Simulation summary

1. AlI3 adsorbed on Al-terminated θ-CuAl2(001) precovered with 2.2 hfac per nm², 1.83 nm² cell, hfac: hexafluoroacetylacetonate: rev-vdW-DF2 (remark: the surface itself rearranges; the layer rearranges into a higher form than its reference, and a lower one may exist; an adsorbed state may be short-lived; the layer has a lower arrangement that the search missed; the search may have missed a lower arrangement of the layer) shortest bond from adsorbate I to surface Al 2.84 Å, longest Al-I bond length within the adsorbate 2.66 Å